First-principles data

According to RPBE ΔSCF on r2SCAN+rVV10 geometries, a surface O atom (bonded to 3 Ti, and to Si of the adsorbate; 0.1 Å above the adsorbate-free surface's top heavy atom) beside the adsorbed product of the step O-H* + SiH3(NiPr2) → O-SiH3* + HNiPr2 on TiN(111), with a full layer of O in the places of the next N, and H on one O in three (coverage 1.08 per nm²) (remark: its lab check passed, but had no case like this; an idealized termination; the product may have lower forms) has a BE(O 1s) relative to the Fermi edge with single-line experimental calibration of 531.81 eV.
According to DFT-r2SCAN, the carbon–scandium complex (C_Si–Sc_Si) in 4H-silicon carbide [P63mc] (most stable geometry for each charge state) (remark: not checked against measurements) has a minimum principal component of the elastic dipole tensor for q = 0 (positive = expansive) of -2.6 eV, a middle principal value of the elastic dipole tensor Pij at q = 0 (positive = expands the crystal) of 2.2 eV and a P1 in the 0 charge state (elastic dipole principal values ordered P1 ≥ P2 ≥ P3, positive for dilatation of the crystal) of 18.9 eV.
At the BEEF-vdW on rescaled rev-vdW-DF2 geometries level, an atomic O overlayer on Pd(111) (15.1 × 10¹⁴ O atoms/cm²) (remark: the same calculation in rev-vdW-DF2 missed its lab check on pure metals; metastable, as a structure with a displaced host atom lies over 1 eV lower) shows a per-O average adsorption energy relative to gaseous H2O minus gaseous H2, negative if exothermic of 2.21 eV.
According to r2SCAN+rVV10, the band of the bend of CH bonded to two C (mixed with the C-C stretch of CH bonded to two C; the 2nd highest in wavenumber of 9 such; one mode per cell) at the reacting site after the step O-H* + SiPh(OMe)3 → O-SiPh(OMe)2* + MeOH on OH-terminated α-Al2O3(0001) with 15.3 bridging OH nm⁻² (cell covering 1.4 square nanometres) (remark: not checked against measurements; the product may have lower forms) has an IR intensity per cell from the dynamic dipole normal to the surface of 0.0 km/mol.
At the DFT-r2SCAN level, the substitutional Al-P pair (both on Mo sites) in Mo (molybdenum) [Im-3m] (108-site supercell, r = 5.22 Å, lattice-site spacing 5.23 Å, no neighbours of the host in common) shows a V_rel(pair) − ΣV_rel(isolated defects) of 0.0 Å3, a largest displacement among the host lattice atoms of 0.04 angstrom, a partial charge on aluminum from Bader analysis of 1.05 e, a shortest aluminum-molybdenum distance of 2.76 angstrom, a distance of the aluminum atom from its nominal lattice position of 0.01 angstrom and a partial charge on phosphorus from Bader analysis of -1.01 e.
At the HISS level, N_O near the a-Al2O3/a-InGaZn4O7 interface (interface 1, depth 1.0 Å into a-InGaZn4O7, CN(Al) = 1, CN(Ga) = 2, CN(Zn) = 1) (remark: one site in one model; a metastable level in HSE06; the same calculation in HSE06 missed its lab check) shows an ε(0/-1) − E_VBM, a-InGaZn4O7 of 1.77 eV.
At the HISS level, the barium–fluorine complex (Ba_Hf–F_O) in monoclinic hafnium oxide (3-coordinate O site, mean O–Hf bond length 2.08 Å, spin-only moments 1 μB (charge 0) and 0 μB (charge -1)) (remark: one charge is never the lowest (negative U)) shows a ΔQ in the one-dimensional configuration coordinate diagram (0/-1) of 4.95 amu^½ Å and a largest atomic displacement between the 0 and -1 charge states of 0.30 angstrom.
At the DFT-r2SCAN level, an O atom (bonded to 2 Ga and 1 Zn; 2.77 Å from the defect) at an O vacancy holding one H (charge +1; as H on metal; the missing O was bonded to 2 Ga and 1 Zn; nearest metals Ga at 1.7 Å, Zn at 2.0 Å, Ga at 2.5 Å, Ga at 2.8 Å and Ga at 3.2 Å) in amorphous Ga-Zn mixed oxide with a molar Ga-to-Zn ratio of 5:1 (remark: not checked against measurements; a learned potential made the glass; without the cell's charged background, about 0.2 eV higher per unit of positive charge; with the core hole its sign may differ) shows an initial-state ΔBE(O 1s) vs. the O mean in the defect-free film of 0.32 eV and an initial-state contribution to the O 1s binding energy shift, referenced to the same atom with no defect present of 0.26 eV.
According to LAK on r2SCAN geometries, Sb-site-doped InSb (F-43m) with 2.3×10²⁰ S atoms per cm³ (1.56% of that sublattice) (neutral dopants in a periodic supercell, lattice constants fixed at the undoped r2SCAN+rVV10 values, without SOC) (remark: not checked against measurements) has an electron Fermi energy (EF − Ec) from the unperturbed host band structure at the same carrier concentration of 0.763 eV and a DOS at the Fermi level in the rigid-band approximation (undoped host, same electron density) of 1.9e+21 per eV per cm³.
According to optB88-vdW on rev-vdW-DF2 geometries, an ordered monolayer of the amine C4H11N (R-NH2 → RNH2*, R = butyl) on ZrO2(001) (monoclinic, clean surface) (remark: this kind of calculation missed its lab check; at one density or more, includes a rearrangement of the surface) has a grafting density σ with the lower energy per molecule (tested at 2.48 and 3.73) of 2.48 molecules/nm².
At the binary-encounter-Bethe (BEB) theory on G0W0 levels//ωB97X-D3(BJ) level, gaseous Ti(MeCp)I3 (name: triiodo(methylcyclopentadienyl)titanium) (remark: not checked against measurements) shows a total ionization cross section at an incident electron energy of 10 eV of 1.01 Å², a total ionization cross section at an incident electron energy of 12 eV of 4.52 Å², a total ionization cross section at an incident electron energy of 15 eV of 9.98 Å², a total ionization cross section at an incident electron energy of 20 eV of 18.0 Å², a total ionization cross section at an incident electron energy of 30 eV of 28.2 Å² and a total ionization cross section at an incident electron energy of 50 eV of 34.6 Å².
According to DFT-r2SCAN, wurtzite Zn0.67Mg0.33O alloyed with Be at 4.17% of the cation sites (fully relaxed, single Zn30Mg16Be2O48 SQS) (remark: not checked against measurements) has a c-axis longitudinal acoustic velocity with piezoelectric stiffening of 6.96 km s⁻¹.